Simulation summary

Compound & Functional & r(Zr-O), leaving ligand, reactant geometry [Å] & Cumulative Wiberg-Mayer bond order of the leaving ligand to the remaining fragment & Relaxed stretching force constant of the bond being broken [N/m] & QTAIM charge of the leaving ligand in the reactant [e] & D$_e$ (frozen fragment geometries) [kJ/mol] \\
\hline
gas-phase reaction ZrCl2(OiPr)2 → ZrCl2(OiPr) + OiPr & PBE0-D3(BJ) & 1.884 & 1.10 & 417 & -0.58 & 516 \\